First-principles data

Al5 Mg7 Sr1 (space group Cm), Al_{Mg}^{0} center (next to 4 Al, 9 Mg and 1 Sr), supercell of 26 atoms by HSE06 → electronic DOS in a window of about ±0.4 eV centered on the Fermi energy 0.344 states/eV per atom
C1 Hf6 (space group P-31m) by r²SCAN → electronic DOS in a window of about ±0.4 eV centered on the Fermi energy 0.705 states/eV per atom